wurtzite GaN [P63mc], Mn on Ga's site next to Sc on Ga's site, charge 0, spin 2, about Cs symmetry, nucleus: Ga with 4 N at 1.94 to 1.95 Å, 3.28 Å from the atom with the most spin, mean of 2 alike by HSE06 (remark: the isotropic part lacks core polarization) => ⁶⁹Ga A-tensor eigenvalue of least magnitude 10.4 MHz, middle principal value of A(⁶⁹Ga) by magnitude 11.1 MHz, largest-magnitude principal value of the ⁶⁹Ga hyperfine tensor 12.9 MHz
β-Ga2O3 [C2/m], (Zn_Ga–V_O) defect complex, charge 0, spin 1/2, on the O site with 3 Ga at a mean 1.91 Å and the Ga site with 6 O at a mean 2.00 Å, about C1 symmetry, nucleus: Ga with 5 O at 1.91 to 1.98 Å, 3.51 Å from the atom with the most spin by HSE06 (remark: this charge is never the stable one; the isotropic part lacks core polarization) => ⁶⁹Ga A-tensor eigenvalue of least magnitude 74.3 MHz, middle principal value of A(⁶⁹Ga) by magnitude 74.5 MHz, largest-magnitude principal value of the ⁶⁹Ga hyperfine tensor 95.2 MHz